DFT results

Ba₂RuTaO₆ (Fm-3m), Mo_Ta, sublattice concentration 1/4 | revTPSS | N(E) within ~0.4 eV of EF 0.266 states/eV per atom | spin polarisation of the electronic states near the Fermi level -60.09 % | total spin magnetic moment of the cell 3.052 Bohr magnetons | maximum spin magnetic moment on a single atom 0.755 Bohr magnetons
B20 NiSi, Au_Ni, 25% Au-doped | DFT (r2SCAN) | N(E) within ~0.4 eV of EF 0.359 states/eV per atom
A15 Ti₃Ir, Hf_Ti, 4.17% Hf-doped | DFT (PBEsol) | N(E) within ~0.4 eV of EF 1.264 states/eV per atom
YPdAl (P31m), Zn_Pd (9-fold site), sublattice concentration 1/9 | DFT (PBE) | N(E) within ~0.4 eV of EF 0.661 states/eV per atom
CoAl₂ (P-3m1) | DFT-LDA | N(E) within ~0.4 eV of EF 0.694 states/eV per atom | maximum spin magnetic moment on a single atom 0.002 Bohr magnetons
InGaSb2 (Cm), Al substituting for Ga (6-fold site), 1 in 8 | r2SCAN+rVV10 | N(E) within ~0.4 eV of EF 0.364 states/eV per atom
AuAg (R-3m), Cd_Au, 25% Cd-doped | DFT (PBE) | N(E) within ~0.4 eV of EF 0.295 states/eV per atom
L11 PtPd, neutral V_Pt, periodic cell with 32 atoms | DFT-LDA (remark: doubtful) | N(E) within ~0.4 eV of EF 1.533 states/eV per atom